When Al5Cu2IrNi2 in Cm is calculated with PBE, the enthalpy of formation is -0.49 eV atom⁻¹.
When a (11-20)-oriented surface of ordered ZnS0.5Se0.5 in R3m (5.8 Å film) is calculated with HSEsol, the calculated E_gap is 3.04 eV.
We ran LAK on N on the H site (N_H) in HV2 in I4_1/amd (25% N) and found that its DOS within ~0.4 eV of EF is 0.467 states/eV per atom.
When a (010) thin film of SiTi (about 8 Å thick, with Hf for the outermost Ti) is calculated with PBE, the mean nearest-neighbour distance is 2.647 Å, the geometric thickness (center to center of the outermost atoms) is 6.909 Å and the nearest-neighbor distance between a substituted site and the rest of the film is 2.653 Å.
When N2NaYZn in I4mm is calculated with PBE, the lowest zone-centre optic mode frequency (negative when imaginary) is 116.3 cm⁻¹.
We ran r²SCAN+rVV10 on a (010)-oriented surface of zuktamrurite (FeP2) (8.5 Å film) (remark: doubtful) and found that its work function Φ is 5.36 eV.
We ran HSE06@PBE on ilmenite-type LiNbO3 in R-3 and found that its calculated Eg (direct) is 5.905 eV. Measurements on LiNbO3 (R3c) find a smallest direct gap of 4.0 eV (single crystal, 298 K, direct transition).
When a (11-20)-oriented surface of InN3Sc2 in P3m1 (5.2 Å film) is calculated with PET-MAD-S 1.6 (machine-learned potential), the surface formation energy is 1.68 J/m2.